Crystal & System & Functional & Remark & Minimum segregation energy over all sites, relative to a substitutional site in bulk Al$_3$Sc (negative if bound) [eV] \\
\hline
Si in place of Sc at the Σ = 3 (112) symmetric tilt grain boundary (tilt axis [1-10]) in L1_2 Al$_3$Sc & one solute per 1.64 nm² of boundary area & r²SCAN & not checked against measurements & -2.17 \\